DFT results

| Compound | Space group | Case | Theory | Result | experiment |
|---|---|---|---|---|---|
| ordered Cd<sub>0.75</sub>Zn<sub>0.25</sub>Se | P-43m, no. 215 | - | r2SCAN+rVV10 | mass density 5.57 g/cm^3; formation energy with respect to competing phases 9 meV atom⁻¹; crystal binding energy relative to isolated atoms 2.80 eV per atom | - |
| Rh<sub>2</sub>ZrGa | I4/mmm, no. 139 | - | r2SCAN | mass density 9.82 g/cm^3; formation energy with respect to competing phases -63 meV atom⁻¹; crystal binding energy relative to isolated atoms 5.80 eV per atom; Fermi-level density of states 0.26 per eV per atom | - |
| gamma-trititanium pentoxide | - | - | r2SCAN+U | mass density 4.26 g/cm^3; formation energy with respect to competing phases 14 meV atom⁻¹ | density 4.35 g/cm³ (γ, monoclinic, X-ray density) |
| AlCu₂Nd | P6₃/mmc | - | r2SCAN | mass density 6.54 g/cm^3; formation energy with respect to competing phases 24 meV atom⁻¹; Fermi-level density of states 0.77 per eV per atom | - |
| ZnGa<sub>2</sub>SiAs<sub>4</sub> | I-42m, no. 121 | - | r2SCAN | mass density 5.00 g/cm^3; formation energy with respect to competing phases 1 meV atom⁻¹; crystal binding energy relative to isolated atoms 3.28 eV per atom | - |
| Ba<sub>2</sub>Tl | I4/mmm, no. 139 | - | optB86b-vdW | mass density 5.90 g/cm^3; formation energy with respect to competing phases 9 meV atom⁻¹; Fermi-level density of states 0.66 per eV per atom | - |
| ordered ReSe₀.₅S₁.₅ | #2 | - | r2SCAN | mass density 7.48 g/cm^3; formation energy with respect to competing phases 0 meV atom⁻¹; crystal binding energy relative to isolated atoms 5.04 eV per atom | - |
| SrCo<sub>4</sub>As<sub>12</sub> | Im-3, no. 204 | - | r2SCAN | mass density 7.01 g/cm^3; formation energy with respect to competing phases 50 meV atom⁻¹; crystal binding energy relative to isolated atoms 3.58 eV per atom; Fermi-level density of states 0.33 per eV per atom | - |
| trigonal tellurium | - | spin polarization neglected | rev-vdW-DF2 | mass density 6.33 g/cm^3; Fermi-level density of states 0.002 per eV per atom | Te (metallic, P3121): density 6.25 g/cm³ (293 K) |
| NiSeO4 | Cmcm | - | r2SCAN+U | mass density 4.77 g/cm^3; formation energy with respect to competing phases -79 meV atom⁻¹ | density 4.808 g/cm³ (NiSO4 type, 298 K, X-ray density, X-ray powder diffraction) |
| güggenite (Cu<sub>2</sub>MgO<sub>3</sub>) | - | - | r2SCAN+U+rVV10 | mass density 5.66 g/cm^3; formation energy with respect to competing phases 17 meV atom⁻¹ | - |
| VMn<sub>2</sub>NiAs<sub>2</sub> | Pmc2<sub>1</sub>, no. 26 | - | r2SCAN | mass density 7.17 g/cm^3; formation energy with respect to competing phases 56 meV atom⁻¹; crystal binding energy relative to isolated atoms 4.01 eV per atom; Fermi-level density of states 0.19 per eV per atom | - |
| GdB | Cmcm | - | r2SCAN | mass density 7.30 g/cm^3; formation energy with respect to competing phases 10 meV atom⁻¹; crystal binding energy relative to isolated atoms 5.52 eV per atom; Fermi-level density of states 0.45 per eV per atom | - |
| GeAsSe | C2/m | - | r2SCAN+rVV10 | mass density 5.04 g/cm^3; formation energy with respect to competing phases 59 meV atom⁻¹; crystal binding energy relative to isolated atoms 3.42 eV per atom | GeAsSe (orthorhombic): density 5.03 g/cm³ (calculated from X-ray cell) |
| Cu2GeSe2S | Cmc21 | - | r2SCAN | mass density 5.29 g/cm^3; formation energy with respect to competing phases 34 meV atom⁻¹; crystal binding energy relative to isolated atoms 3.59 eV per atom | - |
| Ba<sub>3</sub>VO<sub>6</sub> | P-1, no. 2 | - | r2SCAN | mass density 5.47 g/cm^3; formation energy with respect to competing phases 263 meV atom⁻¹; crystal binding energy relative to isolated atoms 5.43 eV per atom; Fermi-level density of states 0.21 per eV per atom | - |
| Er<sub>2</sub>Ni<sub>2</sub>Al | Immm, no. 71 | - | r2SCAN | mass density 8.84 g/cm^3; formation energy with respect to competing phases -10 meV atom⁻¹; Fermi-level density of states 0.55 per eV per atom | - |
| double perovskite Ba2NiMoO6 | Fm-3m | - | r2SCAN+U | mass density 6.64 g/cm^3; formation energy with respect to competing phases -23 meV atom⁻¹ | - |
| SrCa(CO<sub>3</sub>)<sub>2</sub> | Pmc2<sub>1</sub>, no. 26 | - | r2SCAN+rVV10 | mass density 3.47 g/cm^3; formation energy with respect to competing phases 7 meV atom⁻¹; crystal binding energy relative to isolated atoms 6.16 eV per atom | - |
| B1 zirconium nitride | - | - | r2SCAN | mass density 7.25 g/cm^3; formation energy with respect to competing phases 16 meV atom⁻¹; crystal binding energy relative to isolated atoms 7.18 eV per atom; Fermi-level density of states 0.32 per eV per atom | density 7.09 g/cm³ (fcc), cohesive energy 7.52 eV per atom (NaCl type) |
| ScGaO<sub>3</sub> | P6<sub>3</sub>cm, no. 185 | - | r2SCAN | mass density 4.97 g/cm^3; formation energy with respect to competing phases -1 meV atom⁻¹; crystal binding energy relative to isolated atoms 6.05 eV per atom | - |
| Cr<sub>5</sub>B<sub>3</sub> | I4/mcm, no. 140 | - | PBEsol | mass density 6.80 g/cm^3; formation energy with respect to competing phases -4 meV atom⁻¹; Fermi-level density of states 0.75 per eV per atom | - |
| HfVI<sub>6</sub> | P-31m, no. 162 | - | r2SCAN+D4 | mass density 5.33 g/cm^3 | - |
| Fe<sub>3</sub>Ge | Pm-3m, no. 221 | - | r2SCAN | mass density 8.13 g/cm^3; formation energy with respect to competing phases -18 meV atom⁻¹; crystal binding energy relative to isolated atoms 4.54 eV per atom; Fermi-level density of states 0.35 per eV per atom | - |
| CsCaBi | P4/nmm | - | r2SCAN | mass density 4.64 g/cm^3; formation energy with respect to competing phases -117 meV atom⁻¹; crystal binding energy relative to isolated atoms 2.61 eV per atom | - |
| BaRuO<sub>4</sub> | P2<sub>1</sub>/c, no. 14 | - | r2SCAN | mass density 4.85 g/cm^3; formation energy with respect to competing phases 2 meV atom⁻¹; crystal binding energy relative to isolated atoms 5.09 eV per atom | - |
| ZrSn<sub>2</sub>O<sub>6</sub> | P-31m, no. 162 | - | r2SCAN | mass density 6.41 g/cm^3; formation energy with respect to competing phases 99 meV atom⁻¹; crystal binding energy relative to isolated atoms 5.64 eV per atom | - |
| LiZrAs | P4/nmm, no. 129 | - | r2SCAN | mass density 5.64 g/cm^3; formation energy with respect to competing phases 25 meV atom⁻¹; crystal binding energy relative to isolated atoms 4.39 eV per atom; Fermi-level density of states 0.44 per eV per atom | - |
| MgCdZn<sub>2</sub>Te<sub>4</sub> | I-42m, no. 121 | - | r2SCAN | mass density 5.13 g/cm^3; formation energy with respect to competing phases 16 meV atom⁻¹; crystal binding energy relative to isolated atoms 2.53 eV per atom | - |
| TiV5 | P-1 | - | r2SCAN | mass density 5.99 g/cm^3; formation energy with respect to competing phases 38 meV atom⁻¹; crystal binding energy relative to isolated atoms 4.64 eV per atom; Fermi-level density of states 1.01 per eV per atom | - |
| cobalt trifluoride | C2/c, no. 15 | - | r2SCAN+U | mass density 4.01 g/cm^3; formation energy with respect to competing phases -130 meV atom⁻¹ | CoF3 (phase not stated): density 3.88 g/cm³ (hexagonal crystals) |
| Al<sub>2</sub>GeO<sub>5</sub> | Cmcm, no. 63 | - | r2SCAN | mass density 4.35 g/cm^3; formation energy with respect to competing phases 58 meV atom⁻¹; crystal binding energy relative to isolated atoms 5.86 eV per atom | - |